DFT results

r2SCAN, of the electrons alone, at long wavelengths gives NdInO3 (Pnma) a n_max − n_min of 0.051 and a refractive index n of 2.098. r2SCAN, of the electrons alone, at long wavelengths predicts that orthorhombic yttrium monoaluminate has a n_max − n_min of 0.032 and a refractive index n of 1.960. Experiment gives it a size of the birefringence of 0.017 (single crystal, at 589 nm) and a refractive index of 1.95.